Task: estimate the r2SCAN result for solute Sc at a Σ = 3 (110) twist boundary in BCC Mo (solute on the most highly compressed Mo site, 0.84 nm² of boundary per solute atom) (remark: this method missed its lab check).
Answer: E$_{seg}$ vs. substitutional solute in bulk Mo (E$_{seg}$ < 0: segregation favored) 0.15 eV